r2SCAN predicts that WRu2O6 (P2_1/c) has a volumetric mass density of 8.52 g/cc, an energy above the lowest-energy combination of other phases of 44 meV per atom and a crystal binding energy relative to isolated atoms of 5.76 eV/atom.
r2SCAN predicts that NbOsO4 (Pca2_1) has a highest magnetic moment on any atom of 0.37 μ_B, a saturation magnetic polarisation Js of 0.00 T and an E(lowest non-FM order) − E(FM) of -31.2 meV per magnetic atom.
r2SCAN predicts that Fe4La2Ge3Si (Amm2) has a net magnetization of 1.08 Bohr magnetons per atom.
r2SCAN predicts that Al2Mn2La (I4/mmm) has a highest magnetic moment on any atom of 3.93 μ_B, a saturation magnetic polarisation Js of 0.00 T, an absolute spin polarisation at the Fermi level of 0.00 % and an E(lowest non-FM order) − E(FM) of -166.8 meV per magnetic atom.
r²SCAN+rVV10 gives Bi12Rh3Ti (R-3) a volumetric mass density of 10.25 g/cc, an energy above the lowest-energy combination of other phases of 107 meV per atom, a crystal binding energy relative to isolated atoms of 3.40 eV/atom and a DOS(EF) of 0.40 per eV per atom.
r²SCAN+U predicts that W2Y2O7 (C2/m) has a spin-spiral energy gain over the lowest collinear state of 0.0 meV per magnetic atom, a share of the cost of twisting the spins removed by exchange frustration of 10 %, a departure from collinearity between the closest mutually rotated neighbouring moments in the spiral of 0.00 deg and a twist rate of the spin spiral of 0 ° per nm.
HSE06 predicts that Li4MnP2O4 (P-42_1m) has a volume of 11.9 A^3/atom.
r2SCAN gives HfBa3Se5 (P-1) a formation energy of -2.08 eV/atom.
r²SCAN+D4 predicts that YSbSe (P4/nmm) has a volumetric mass density of 6.38 g/cc and a DOS(EF) of 0.07 per eV per atom.
r²SCAN+rVV10 predicts that TlHgSr2 (Fm-3m) has an energy released on N2 uptake of 1.94 eV per molecule.
r2SCAN gives Ti6In3Sc2S16(11-20) surface (R3m) a surface energy per unit area of 0.50 J/m^2.
r²SCAN+rVV10 predicts that HfPtTeSe6 (P3m1) has a volumetric mass density of 7.31 g/cc, an energy above the lowest-energy combination of other phases of 94 meV per atom and a crystal binding energy relative to isolated atoms of 4.08 eV/atom.